Computed values

1. InAl₇P₅As₃ in Cm, No. 8, neutral arsenic monovacancy (VAs) (site 2 of 3), 32-atom supercell: r2SCAN meta-GGA net spin moment of the cell 0.972 μB, largest spin moment on one atom 0.075 μB
2. K₂PtAs₂ in C2/c, No. 15, neutral arsenic self-interstitial (Asᵢ), 30-atom supercell: mBEEF net spin moment of the cell 1 μB, largest spin moment on one atom 0.150 μB
3. CaMg2MnSe4 in Fmmm, As substituting for Se (next to 1 Ca, 4 Mg and 1 Mn), 1 in 16: DFT-LDA net spin moment of the cell 0.997 μB, largest spin moment on one atom 4.309 μB
4. BaCu2O4 in I41/a, neutral Ba vacancy, 28-atom cell: LAK net spin moment of the cell 2 μB, largest spin moment on one atom 0.192 μB
5. alpha-MnMoO₄, gallium-on-manganese substitution (GaMn) (site 2 of 2), 1-in-4 replacement: r²SCAN+rVV10 (remark: not the ground state) net spin moment of the cell 16 μB, largest spin moment on one atom 4.209 μB
6. NaHSe in Ama2, No. 40, arsenic-on-selenium substitution (AsSe), 1-in-16 replacement: DFT-LDA net spin moment of the cell 1 μB, largest spin moment on one atom 0.352 μB
7. CuZn₂WO₆ in P1, No. 1, neutral zinc monovacancy (VZn) (5-fold site), 30-atom supercell: GGA-PBEsol net spin moment of the cell 1 μB, largest spin moment on one atom 0.536 μB
8. Na₂UTeO₇ in Ama2, No. 40, calcium-on-sodium substitution (CaNa) (8-fold site), 1-in-8 replacement: GGA-PBEsol net spin moment of the cell 1 μB, largest spin moment on one atom 0.181 μB